Calculated properties

compound & space group & functional & volume per atom [Å³ per atom] \\
\hline
monoclinic Ag$_{2}$In$_{2}$Zr$_{2}$TeSe$_{5}$ & Pm & r2SCAN meta-GGA & 26.6 \\